According to HSE06@PBE, a 2D form of Bi₃SbTe₆ (+1.2% uniaxial strain along a shortest lattice vector) has a CBM depth below vacuum of 4.35 eV.